{"formula": "RuPtNi₂Al₂", "sg": "P4mm", "xc": "optB86b-vdW", "density of states within about 0.2 eV of the Fermi energy [states/eV per atom]": 0.876}